compound; case; method; remark; core-level Hf 4f7/2 binding energy (from the vacuum level of the adsorbate-free surface, calibrated to one measured line) [eV]
HfO2(-111) (monoclinic, clean surface); "surface Hf atom (bonded to 6 O, and to Cl of the adsorbate; 1.0 Å below the adsorbate-free surface's top heavy atom; one of 2 alike) beside intact adsorbed MoO2Cl2, coverage 0.76 × 10¹⁴ cm⁻²"; r2SCAN ΔSCF on r2SCAN+rVV10 geometries; "its lab check passed, but had no case like this; its calibration, in a metal, may not carry over; less sure for a transition metal in a compound"; 21.70